Al2 Co1 Cu1 Ir2 Ti2 (space group P-4m2, #115), up-up-down spin configuration / HSE / computed energy band gap 0.0 eV
Cd3 Mg1 Se6 Zn2 (space group Cm, #8) / r²SCAN / harmonic average of the effective mass of holes over crystal directions 0.357 m0
Al7 As3 Bi4 (space group R3m, #160) / GGA-PBEsol / atomic volume 28 Å³ per atom
Pb4 S1 Sn1 Te4 (space group I4/mmm, #139) / HSE / computed direct band gap 0.655 eV
Cu1 Ni2 Sn4 (space group R-3m, #166) / PET-OMat-S (machine-learned potential) / E_form -0.2 eV atom⁻¹
Pb6CdSTe6 (space group R3m) / PET-MAD-S 1.6 (machine-learned potential) / atomic volume 33 Å³ per atom
In2 Lu1 (space group P6/mmm, #191) / HSE / E_form -0.4 eV atom⁻¹
Ga2 Mg1 Pt2 Sc1 (space group P-3m1, #164) / r²SCAN / lattice constant a 4.366 angstrom / unit-cell edge length c 6.059 angstrom / mass per unit volume 9.944 g/cm^3 / average nearest-neighbor distance 2.656 angstrom